DFT results

Compound	System	Functional	Remark	q_B(reacting Ti, TS) from Bader charge analysis [e]	q_B(reacting Ru, TS) from Bader charge analysis [e]	q_B(reacting O, TS) from Bader charge analysis [e]
bare TiN(100) surface	reaction RuO4 → RuO3* + O* at a full inhibitor layer of pyrrole (bound by pyrrole → C4H4N* + ½ H2; 3.9 per nm²), less one molecule per cell,, 1.78 nm² supercell	r2SCAN+rVV10	an unconfirmed saddle; the inhibitors move aside, over an unknown barrier	1.96	1.48	-0.99